Calculated properties

Calculations on monoclinic hafnium tantalum palladium silicide (HfTaPd2Si4) (space group Pm, No. 6) (under -1% of biaxial strain in the (100) plane (on the ordered crystal's own axes)) with LAK yield an electronic density of states near the Fermi level (within about 0.4 eV) of 0.346 states/eV per atom. Calculations on the (111) surface of Rb2SbCl6 (space group Fm-3m) (11.7 Å film) with r2SCAN+rVV10 yield a work function φ of 5.22 eV. Calculations on the neutral lithium interstitial (Li_{i}) in monoclinic Ga2AlInAs2BiSb (space group Pm, No. 6) (32-atom cell, from the pure elements) with PBE (remark: doubtful: it includes the strain energy of another functional's geometry) yield a defect formation energy of -0.15 eV. Calculations on the (0 1 0) monoclinic Ni2GeSi surface (space group P21/m, No. 11) (6.7 Å film) with PBEsol yield an electronic density of states near the Fermi level (within about 0.2 eV) of 0.418 states/eV per atom. Calculations on rhombohedral Cd8Se4Te3S (space group R3m, No. 160) with PBE yield a V/N of 31.6 Å³/atom. Calculations on trigonal tantalum niobium vanadium nitride (Ta3NbV2N6) (space group P3, No. 143) with LDA yield an electronic density of states near the Fermi level (within about 0.4 eV) of 0.189 states/eV per atom and an energy of mixing ΔE_mix (reference states: TaVN2 and TaNbN2, both in space group P-6) of 14.73 meV atom⁻¹. With PBE0, we obtain for tetragonal barium strontium zirconium oxide (BaSrZr2O6) (space group I-42m, No. 121) a calculated VBM–CBM gap of 5.85 eV. With PBE+D2, we obtain for a (10-10) slab of trigonal molybdenum chromium carbide (MoCrC2) (space group P-3m1, No. 164) (9.7 Å film) (remark: doubtful: it includes the strain energy of another functional's geometry) a surface energy σ of 2.90 J m⁻². Calculations on the (11-20) wurtzite BP surface (9.5 Å film) with HSEsol yield an IP of 5.93 eV. Calculations on trigonal In3GaTe2Se2 (space group P3m1, No. 156) with PBE+D3(BJ) yield a lattice parameter a of 4.117 Å and a cell parameter along the c axis of 16.93 Å. Calculations on a (1 0 0) slab of tetragonal silver indium selenide (AgInSe2) (space group P4/nmm, No. 129) (3.9 Å film) with r2SCAN yield an electron affinity (EA) of 4.43 eV. In experiments on SnS (Pnma), the electron affinity is 3.65 eV (single crystal, 300 K, XPS and IPES). With MS2, we obtain for the (1 1 0) α-SnS surface (space group Pnma, No. 62) (3.8 Å film) an electron affinity (EA) of 4.24 eV.